| Compound | Space group | Case | Functional | Remark | Log10 of the vacancies per host atom needed to trap half of the Cl (100 °C) | Log10 of the vacancies per host atom needed to trap half of the Cl (400 °C) | Log10 of the vacancies per host atom needed to trap half of the Cl (800 °C) |
|---|---|---|---|---|---|---|---|
| ditungsten carbide | P-31m, trigonal | Cl at a vacancy trap on the W sublattice | PBEsol on rescaled r²SCAN geometries | not checked against measurements | -54.8 | -30.6 | -19.5 |